Within r2SCAN+D3(BJ)-ATM+SOC, a Si_In center (4-fold site) in rhombohedral MgSnIn4S8 [R3m, #160] (sublattice concentration 1/8) is found to have a near-Fermi-level density of states (DOS, window half-width ≈ 0.4 eV) of 0.164 states/eV per atom.